## fcc Cu(100) with 7.8 nm⁻² of O, randomly deposited and then annealed, mean of 2 samples, 102 Å² surface cell
PBEsol + Boltzmann transport results
remark: the same calculation in r2SCAN missed its lab check
diffuse scattering fraction 1 - p (0 for specular scattering): 0.766
(ρ − ρ_bulk)·d per surface of a thick film: 8.78 μΩ cm nm

## Pmmn Cu3Al(100) under a thin melt-quenched SiO2 layer, layer of 39 atoms per nm², mean of 2 samples, 92 Å² surface cell, with the a axis shorter than b
r2SCAN + Boltzmann transport results
remark: this method missed its lab check on pure metals; a learned potential made the layer
diffuse scattering fraction 1 - p (0 for specular scattering): 0.521
one surface's contribution to (ρ − ρ0)d in a thick film, averaged over all current directions: 8.71 μΩ cm nm
resistivity size-effect coefficient per surface, Δρ × t, thick-film limit, transport along [001]: 8.17 μΩ cm nm
resistivity size-effect coefficient per surface, Δρ × t, thick-film limit, transport along [010]: 9.25 μΩ cm nm

## CsCl-type NiAl(110) roughened by 0.5 monolayer of its own atoms on random lattice sites, mean of 2 samples, 93 Å² surface cell
LAK + Boltzmann transport results
remark: the same calculation in r2SCAN missed its lab check on pure metals
diffuse scattering fraction 1 - p (0 for specular scattering): 0.773
one surface's contribution to (ρ − ρ0)d in a thick film, averaged over all current directions: 10.75 μΩ cm nm
resistivity size-effect coefficient per surface, Δρ × t, thick-film limit, transport along [001]: 7.98 μΩ cm nm
resistivity size-effect coefficient per surface, Δρ × t, thick-film limit, transport along [11̄0]: 13.53 μΩ cm nm

## CsCl-type RuAl(110) with a thin melt-quenched Ru overlayer, layer of 32 atoms per nm², mean of 2 samples, 101 Å² surface cell
PBEsol + Boltzmann transport results
remark: the same calculation in r2SCAN missed its lab check on pure metals; a learned potential made the layer; so thin a layer can crystallize, which makes the result depend on the cell
diffuse scattering fraction 1 - p (0 for specular scattering): 0.593
one surface's contribution to (ρ − ρ0)d in a thick film, averaged over all current directions: 6.45 μΩ cm nm
resistivity size-effect coefficient per surface, Δρ × t, thick-film limit, transport along [001]: 2.86 μΩ cm nm
resistivity size-effect coefficient per surface, Δρ × t, thick-film limit, transport along [11̄0]: 10.05 μΩ cm nm

## Si-terminated C54 TiSi2(010) with one adsorbed Cl atom per cell, cut with its top layer 0.72 Å above the next (Ti) layer, 163 Å² surface cell, with a the shortest axis and c the longest
r2SCAN + Boltzmann transport results
remark: this method missed its lab check on pure metals; the bare face reconstructs in this cell
diffuse scattering fraction 1 - p (0 for specular scattering): 0.511
one surface's contribution to (ρ − ρ0)d in a thick film, averaged over all current directions: 9.89 μΩ cm nm
resistivity size-effect coefficient per surface, Δρ × t, thick-film limit, transport along [100]: 6.84 μΩ cm nm
resistivity size-effect coefficient per surface, Δρ × t, thick-film limit, transport along [001]: 13.03 μΩ cm nm
per-defect diffuse scattering cross section: 12.9 Å²
Δ(ρt)/nd with nd in nm⁻² (clean surface as reference): 2.50 μΩ cm nm

## hcp Ru(0001) with one adsorbed F atom per cell, 101 Å² surface cell
PBEsol + Boltzmann transport results
remark: the same calculation in r2SCAN missed its lab check
diffuse scattering fraction 1 - p (0 for specular scattering): 0.150
(ρ − ρ_bulk)·d per surface of a thick film: 1.08 μΩ cm nm
per-defect diffuse scattering cross section: 11.8 Å²
Δ(ρt)/nd with nd in nm⁻² (clean surface as reference): 0.84 μΩ cm nm

## Al-terminated C15 Al2La(100) with a flat, clean surface, primitive surface cell
PBEsol + Boltzmann transport results
remark: the same calculation in r2SCAN missed its lab check on pure metals
diffuse scattering fraction 1 - p (0 for specular scattering): 0.432
one surface's contribution to (ρ − ρ0)d in a thick film, averaged over all current directions: 13.11 μΩ cm nm
thick-film resistivity increase times thickness per surface for current along the lower-resistivity of two perpendicular in-plane axes: 12.31 μΩ cm nm
thick-film (ρ − ρ_bulk)·d per surface for current along the more resistive of two perpendicular in-plane axes: 13.90 μΩ cm nm
1 - p, unrelaxed (0 for a specular surface): 0.330
thickness-normalized surface resistivity contribution, Δρ·t per surface, thick film, hypothetical perfectly diffuse surface: 30.33 μΩ cm nm

## Si-terminated C40 VSi2(10-11) with a flat, clean surface, cut with its top layer 0.60 Å above the next (Si) layer, primitive surface cell
r2SCAN + Boltzmann transport results
remark: this method missed its lab check on pure metals
diffuse scattering fraction 1 - p (0 for specular scattering): 0.513
one surface's contribution to (ρ − ρ0)d in a thick film, averaged over all current directions: 18.23 μΩ cm nm
resistivity size-effect coefficient per surface, Δρ × t, thick-film limit, transport along [12̄10]: 14.91 μΩ cm nm
resistivity size-effect coefficient per surface, Δρ × t, thick-film limit, transport along [101̄2̄]: 21.59 μΩ cm nm
1 - p, unrelaxed (0 for a specular surface): 0.543
thickness-normalized surface resistivity contribution, Δρ·t per surface, thick film, hypothetical perfectly diffuse surface: 35.54 μΩ cm nm